Computed values

formula	symmetry	lab value	method	remark	E_f [eV atom⁻¹]
Si6Ge5C	No. 8	-	LAK	doubtful: it includes the strain energy of another functional's geometry	0.17
Mn2PBr	No. 160	-	GGA-PBEsol	doubtful: it includes the strain energy of another functional's geometry	-0.07
CoNi2Si6	No. 139	-	GGA-PBEsol	-	-0.53
HfZr3Si3Ge	No. 6	-	PET-OMat-S (machine-learned potential)	-	-0.87
ordered Mg0.25Hg0.75Te	No. 6	-	GGA-PBE	doubtful: it includes the strain energy of another functional's geometry	-0.32
cubic AlAs	-	formation enthalpy = -116.32 kJ/mol (298.15 K)	r²SCAN	-	-0.64
Fe2Mn	No. 139	-	MACE-MPA-0 (machine-learned potential)	-	0.08
SnSi2CO8	No. 5	-	r²SCAN	-	-2.08
ordered CuCl0.5Br0.5	No. 156	-	SevenNet-l3i5 (machine-learned potential)	-	-0.37
Au3Ag2In2Sn3	No. 12	-	GGA-PBEsol	-	-0.02
PbZnGeS4	R3m	-	DFT-LDA	-	-0.41
W2HfS4Se2	No. 8	-	PBE+D3(BJ)	-	-0.94
Hg2Sn2SeTe3	P4/mmm	-	r²SCAN	doubtful: it includes the strain energy of another functional's geometry	-0.18
ordered Ge0.4Si0.6	No. 44	-	LAK	doubtful: it includes the strain energy of another functional's geometry	0.04
PdAg3Sn4	No. 10	-	GGA-PBEsol	-	-0.15
InB3N4	No. 44	-	PET-OMAD-S (machine-learned potential)	doubtful: it includes the strain energy of another functional's geometry	-0.15